Simulation summary

LaAlO3 (lanthanum aluminum oxide) [No. 2]; DFT (r2SCAN); hole effective mass at 8° from the a axis 4.4 mₑ; hole effective mass along a direction 15° from [011] 6.6 mₑ; hole effective mass along a direction 12° from [01−1] 29 mₑ
CrHoO4F [No. 12]; DFT (r2SCAN); hole mass 5° off the c-axis 3.3 mₑ; hole effective mass at 5° from the normal to the bc plane 12 mₑ
Na2MnS3 (sodium manganese sulfide) [No. 12]; DFT (r2SCAN); a-axis hole effective mass 0.88 mₑ; m_h* along b 0.98 mₑ; hole effective mass perpendicular to the ab plane 7.8 mₑ
CaLa2TiO6 (calcium lanthanum titanium oxide) [No. 148]; DFT (r2SCAN); valence-band hole effective mass within the ab plane 1.9 mₑ; c-axis hole effective mass 2.2 mₑ
CaFePoO6 [P-31c]; r²SCAN+U; valence-band hole effective mass within the ab plane 3.5 mₑ; c-axis hole effective mass 6.3 mₑ
C14H17NO [No. 2]; r²SCAN+rVV10; hole effective mass at 5° from the b axis 4.3 mₑ; hole effective mass at 15° from the a axis 11 mₑ; effective hole mass along a direction tilted 10° from the normal to the a–b plane 18 mₑ
TlCuS2O8 [No. 147]; DFT (r2SCAN); valence-band hole effective mass within the ab plane 2.8 mₑ; c-axis hole effective mass 2.0 mₑ
MgSn2Te3 [Fddd]; r²SCAN+rVV10; c-axis hole effective mass 0.24 mₑ; a-axis hole effective mass 0.29 mₑ; m_h* along b 0.55 mₑ
Hg4GeS6 [No. 9]; r²SCAN+rVV10; hole effective mass along a direction 5° from [10−1] 0.40 mₑ; m_h* along b 1.3 mₑ; hole effective mass along a direction 6° from [101] 1.9 mₑ
C12H14Cl2N2Zn [No. 15]; r²SCAN+rVV10; m_h* along b 1.7 mₑ; hole effective mass at 4° from the normal to the bc plane 20 mₑ
Sr4CaF10 (strontium calcium fluoride) [No. 87]; DFT (r2SCAN); valence-band hole effective mass within the ab plane 4.3 mₑ; c-axis hole effective mass 2.9 mₑ
Rb2ZrO3 (rubidium zirconium oxide) [No. 63]; DFT (r2SCAN); c-axis hole effective mass 1.2 mₑ; m_h* along b 2.3 mₑ; a-axis hole effective mass 37 mₑ
MnAlPa2O8 [C2/m]; DFT (r2SCAN); hole effective mass at 2° from the normal to the bc plane 0.57 mₑ; m_h* along b 4.2 mₑ; hole mass 2° off the c-axis 9.6 mₑ
VOBr2 [Immm]; r²SCAN+U+rVV10; a-axis hole effective mass 0.47 mₑ; m_h* along b 0.56 mₑ; c-axis hole effective mass 2.9 mₑ
Ba3LaScS6 (barium lanthanum scandium sulfide) [No. 167]; r²SCAN+rVV10; valence-band hole effective mass within the ab plane 2.7 mₑ; c-axis hole effective mass 3.0 mₑ
CaCu2O4 (calcium copper oxide) [No. 57]; DFT (r2SCAN); a-axis hole effective mass 3.1 mₑ; c-axis hole effective mass 6.7 mₑ; m_h* along b 20 mₑ
Tl2Tb2HfS6 [C2/m]; r²SCAN+rVV10; hole effective mass perpendicular to the ab plane 0.25 mₑ; m_h* along b 0.88 mₑ; a-axis hole effective mass 1.2 mₑ
PdCs2Cl2F4 [No. 139]; DFT (r2SCAN); valence-band hole effective mass within the ab plane 3.9 mₑ; c-axis hole effective mass 3.6 mₑ
La3NSe3 [No. 62]; r²SCAN+rVV10; c-axis hole effective mass 0.72 mₑ; a-axis hole effective mass 1.8 mₑ; m_h* along b 2.0 mₑ
PdRbPSe4 [No. 140]; r²SCAN+rVV10; valence-band hole effective mass within the ab plane 2.6 mₑ; c-axis hole effective mass 1.3 mₑ
C18H16Cl4N2O2 [No. 2]; r²SCAN+rVV10; hole effective mass along a direction 6° from [10−1] 0.94 mₑ; hole effective mass along a direction 4° from [101] 16 mₑ
SnVI4 (tin vanadium iodide) [No. 12]; r²SCAN+U+rVV10; hole effective mass at 14° from the normal to the bc plane 1.2 mₑ; m_h* along b 1.6 mₑ; hole mass 14° off the c-axis 2.6 mₑ
TiGeO4 [No. 14]; DFT (r2SCAN); m_h* along b 1.5 mₑ; hole effective mass at 29° from the a axis 1.5 mₑ; effective hole mass along a direction tilted 29° from the normal to the a–b plane 2.2 mₑ
Rb2KMg2F7 (rubidium potassium magnesium fluoride) [No. 139]; DFT (r2SCAN); valence-band hole effective mass within the ab plane 8.1 mₑ
CeAsO3 [No. 11]; r²SCAN+U; a-axis hole effective mass 35 mₑ
Ba2ZnBiAs (barium zinc bismuth arsenide) [No. 11]; r²SCAN+rVV10; m_h* along b 0.069 mₑ; hole mass 7° off the c-axis 0.52 mₑ; hole effective mass at 7° from the normal to the bc plane 1.4 mₑ
GdVO4 [P4/nbm]; DFT (r2SCAN); valence-band hole effective mass within the ab plane 2.6 mₑ; c-axis hole effective mass 28 mₑ
RhSbO4 [No. 109]; DFT (r2SCAN); valence-band hole effective mass within the ab plane 3.0 mₑ; c-axis hole effective mass 4.9 mₑ
Hg3Te2IBr [No. 12]; r²SCAN+rVV10; m_h* along b 0.89 mₑ; hole effective mass at 5° from the normal to the bc plane 1.1 mₑ; hole mass 5° off the c-axis 8.0 mₑ
MnFe3O5 (manganese iron oxide) [No. 63]; r²SCAN+U; a-axis hole effective mass 5.0 mₑ; m_h* along b 7.0 mₑ
CuInSnSe4 [I-4]; r²SCAN+rVV10; valence-band hole effective mass within the ab plane 0.69 mₑ; c-axis hole effective mass 0.97 mₑ
Cs3Y2USe6 (cesium yttrium uranium selenide) [No. 12]; r²SCAN+rVV10; m_h* along b 12 mₑ; a-axis hole effective mass 24 mₑ